DFT results

- ordered Mg$_2$Si$_{0.25}$Sn$_{0.75}$ (No. 221), (111) surface, 11.5 Å thick layer: PET-OMat-S (machine-learned potential) surface formation energy 0.45 J/m²